DFT results

Sc/Cl co-doped o-ZrO2 (nonpolar Pbcn, Sc on 6.25% of cation sites, Cl on 3.12% of anion sites), zero stress, one Zr30Sc2O62Cl2 special quasirandom structure (SQS) / r2SCAN+rVV10 / effective coordination number of Cl: 3.4 / average bond distance of Cl to its bonded neighbors: 2.600 Å